Computed values

amorphous HfO2/amorphous SiO2 heterostructure, Si atom (bonded to 3 O at 1.73 to 1.74 Å; 1.8 Å from the defect's centre; 3.2 Å into the amorphous SiO2 from the interface) at an O vacancy (charge -2; 3.1 Å into the amorphous SiO2 from the interface) in a stack; r2SCAN ΔSCF on HSE06 geometries (remark: atoms' shifts narrowly missed their lab check; one small model of the interface; the frozen core made Si's shifts 12% too large in test molecules; not converged with the cell's size); Si 2p core-level shift relative to the same atom in the defect-free structure: -4.18 eV
gaseous SnCl2(C2H4); PBE0-D3(BJ); Sn-Cl bond length (central atom to ligand): 2.394 Å; shortest Sn-C distance, centre to ligand: 2.902 Å; max. Sn-C bond length (central atom to ligand): 3.003 Å; partial charge on the central Sn from IAO population analysis: 0.74 e; net atomic charge of the central tin atom by Bader partitioning: 1.19 e
H-elimination step cyclo[CH(O)CHCHCHCH]* → cyclo[CCHCH(O)CHCH]* + H* on an Mo(321) slab; harmonic transition-state theory on r2SCAN+rVV10//rev-vdW-DF2 (remark: the same calculation in rev-vdW-DF2 missed its lab check on barriers); log₁₀ of the forward rate constant k_f (s⁻¹) at 200 °C: 5.5; log₁₀ of the forward rate constant k_f (s⁻¹) at 300 °C: 6.8; log₁₀ of the forward rate constant k_f (s⁻¹) at 400 °C: 7.8; lg(k_rev/s⁻¹) at 300 °C, site-normalised, unit coverages: 3.8
gas-phase dissociative electron attachment e⁻ + SiMe(CF3) → Si(CF3) + CH3⁻; ωB97M-V//ωB97X-D3(BJ) (remark: not checked against measurements); thermochemical onset at 0 K: 3.31 eV
wurtzite AlN with Mg on 4.17% of the cation sites and Zr on 4.17% of the cation sites, stress-free, one quasi-random Al44Mg2Zr2N48 cell; PBEsol; longitudinal acoustic velocity along c (open circuit): 10.13 km s⁻¹
one H2 molecule on free-standing graphene with a 21.8° tilt boundary of pentagons and heptagons; r2SCAN+rVV10 (remark: r2SCAN+rVV10 missed its lab check on the few such cases measured); permeation transition-state energy relative to the gas phase: 7.49 eV; adsorption energy at the physisorption minimum (negative for binding): -0.048 eV; penetration barrier relative to the physisorption minimum: 7.54 eV
180° polarization domain wall on the (010) plane of orthorhombic ZrO2 (space group No. 29, Pca2_1), with the tetragonal pattern reversed and the polar layers shifted by half a cell, at -3% biaxial strain across the polar axis; r2SCAN+rVV10 (remark: not checked against measurements; the cell's two walls differ); domain wall energy per unit area: 230.7 mJ/m²; domain-wall migration barrier for a one-step shift of the whole wall, with O staying in its cation tetrahedron: 200.2 mJ/m²; field needed for barrier-free propagation of the wall as a whole at T = 0 K (oxygen stays in the same cation tetrahedron): 4.4 MV/cm
gaseous GeH3(SH), name: (sulfanyl)germane; r2SCAN-D4//ωB97X-D3(BJ) (remark: not checked against measurements); vertical IE: 9.52 eV; adiabatic ionization potential: 9.32 eV
oxygen vacancy (V_O) in amorphous indium gallium zinc oxide with In:Ga:Zn = 5:1:6, number of atoms: 162, sample index: 1, Fermi level: CBM, reference: ½O2; HSE06 (relaxed in HSE06) (remark: a learned potential made the glass; not checked against measurements; the highest saddle's energy is only estimated); E_form,min + E_mig (long-range), charge +2: 2.59 eV
LiPtGa2 [Fm-3m]; PBEsol (remark: not checked against measurements); electron-phonon coupling constant λ: 0.440; transport lambda from the Eliashberg transport spectral function, 2∫α²_trF(ω)/ω dω: 0.434; logarithmic mean phonon energy, ω_log: 11.4 meV
water-solvated [Ge(C2H2O3)(OH)2(H2O)] complex, trigonal bipyramidal, singlet, ligand bound by 1 alcohol O and 1 carboxyl O; ligand, in any protonation state: glycolate; ωB97M-V/SMD//B3LYP-D4 with 12 explicit outer waters; Σq_IAO(outer H2O): 0.09 e
aqueous-phase scission of the silicon–oxygen bond in Si(OSiH3)F2-OSiH3 (a molecular model for SiO2) by HCl, 3 additional explicit water molecules, 1 M preassociated etchant, associative pathway; DLPNO-CCSD(T)/CBS//B3LYP-D4 plus ωB97M-V/SMD solvation (remark: this method missed its lab check); Gibbs free energy of the reactant complex relative to the separated reactants at 25 °C: 27.5 kJ/mol; free energy of the Si–O bond-forming transition state TS1 relative to the isolated reactants at 25 °C: 66.1 kJ/mol; relative free energy ΔG of the adduct IM1 at 25 °C (separated reactants taken as zero): 57.0 kJ/mol; free energy of the Si–Cl bond-forming/H-transfer transition state TS2 at 25 °C relative to the reactants at infinite separation: 102.5 kJ/mol; ΔG of the second intermediate vs. separated reactants (adduct, 25 °C): 85.7 kJ/mol; ΔG(TS3, Si–O cleavage) vs. separated reactants at 25 °C: 98.3 kJ/mol
one W atom on unsupported 1H-MoS2 monolayer at 2% biaxial tensile strain with a closest pair of S vacancies split between the two faces; HSE06+rVV10 on r2SCAN+rVV10 geometries (remark: the same calculation in r2SCAN+rVV10 missed its lab check); binding energy at the most stable site, relative to the free atom (positive = bound): 6.05 eV; energy of the transition state for crossing the sheet, with the free atom as zero: -4.02 eV; most favourable site energy, adatom on the perfect sheet taken as zero: -1.73 eV; energy at the through-sheet saddle point with respect to an adatom on the defect-free sheet: 0.30 eV
surface-hydroxylated m-HfO2(-111) (2.3 OH_t and 2.3 OH_br per nm²), C atom (in C6H15HfN2; bonded to 3 H and N; one of 2 alike) of the adsorbed product of the step O-Hf(NEtMe)3* → O-Hf(NEtMe)(NMeCHMe)* + HNEtMe (earlier: Hf(NEtMe)4 binds at O-H and loses NEtMe as HNEtMe), 0.76 nm⁻² coverage; PBEsol ΔSCF on r2SCAN+rVV10 geometries (remark: not checked against measurements; the product may have lower forms); C 1s CLS (reference: C bound to 3 H and 1 N in gas-phase TEMAHf): -0.22 eV
gas-phase dissociative electron attachment e⁻ + InCl2(NEt2) → InCl2 + NEt2⁻; B2GP-PLYP-D3(BJ)//ωB97X-D3(BJ) (remark: not checked against measurements); thermochemical onset at 0 K: 1.77 eV
otherwise H-passivated Si(110) surface, reaction GeH2(g) → GeH2* (addition to dangling bonds; the Ge atom bridges the two sites) at two bonded surface atoms (bare Ge and bare Ge), 1.25 nm² supercell; HSE06-D3(BJ)//r2SCAN+rVV10 with a CCSD(T) cluster correction (remark: not checked against measurements); ΔE_rxn from the separated reactants to the product: -2.30 eV
the aqueous equilibrium [MoO2(C2H4NO2)(OH)(H2O)] + C2H5NO2 ⇌ [MoO2(C2H4NO2)(C2H5NO2)(OH)] + H2O, ligand, in any protonation state: glycinate; PBE0-D3(BJ)/SMD//B3LYP-D4 with 12 explicit outer waters (remark: not checked against measurements, and ωB97M-V/SMD's mean absolute error on binding constants is 1.8 log units); decadic logarithm of K_eq at 25 °C: 1.6
a-SiO2 slab with 4.1 surface OH per nm², MoO2Cl2 adsorbed on a full inhibitor layer of trimethoxy(propyl)silane (bound by Si(nPr)(OMe)3 + H* → SiC5H13O2* + CH4O; 2.8 per nm²), surface cell area 1.45 nm²; r2SCAN+rVV10 (remark: not checked against measurements; one patch of a glass that a learned potential made; the slab has a lower form); molecular adsorption energy (negative if bound): -0.43 eV
ligand-dissociation step Ru(cyclo[C(CH2CH3)CCHCHCH])* ⟶ Ru* + cyclo[C(CH2CH3)CCHCHCH]* at the Ru(10-15) surface; r2SCAN+rVV10//rev-vdW-DF2 (remark: this method puts whole depositions too far uphill); reaction energy E_rxn, non-interacting separate adsorbates: -0.03 eV
aqueous-phase scission of the silicon–oxygen bond in SiF3-OSi(OH)3 (a molecular model for SiO2) by H2SO4, 3 additional explicit water molecules, 1 M preassociated etchant, associative pathway; LC-ωPBE-D3(BJ)/SMD//B3LYP-D4 (remark: this method missed its lab check); ΔG‡ at 25 °C (maximum rise in G from the reactants or any prior minimum): 60.6 kJ/mol; log10 of the pseudo-first-order Eyring rate constant per bond in s⁻¹ at 25 °C and 1 mol/L preassociated etchant: 2.2
missing O atom near the interface of Al2O3 with 4H-SiC(0001), 0.8 Å into the amorphous Al2O3 from interface 1, the Si face, (0001), of 4H-SiC against Al2O3, at a site bonded to 1 Al + 1 Si; HSE06 (remark: one site in one model; this method missed its lab check); Fermi contact coupling of 29Si at the atom carrying the most spin, charge state +1: -325.4 MHz
TaN [P-6m2], WC-type structure, in compression along [2-1-10], other stresses relaxed; RPBE (remark: past the first instability in r2SCAN); σ_true (compression positive) at compressive strain ε = 22%: 259.8 GPa; σ_true (compression positive) at compressive strain ε = 22.6%: 268.5 GPa; σ_true (compression positive) at compressive strain ε = 23.3%: 263.4 GPa; σ_true (compression positive) at compressive strain ε = 24%: 251.7 GPa
substrate-free film of 8 cation layers cut parallel to (100) from crystalline GeO2 of the α-PbO2 structure type (Pbcn), pristine surface, indexed using lattice parameters 4.3, 5.3 and 4.8 Å; one-shot HSE06 on r2SCAN+rVV10 orbitals and geometries (remark: this method missed its lab check; the k-mesh can miss a band edge); mean bulk-based ionization potential (IP) of the top and bottom surfaces: 10.09 eV
glassy Si4O5N2, one Kr atom; rev-vdW-DF2 on r2SCAN+rVV10 geometries (remark: not checked against measurements; a learned potential made the glass); incorporation energy at the lowest-energy site (relative to the isolated gas species, negative if bound, median of 5 supercells): 0.12 eV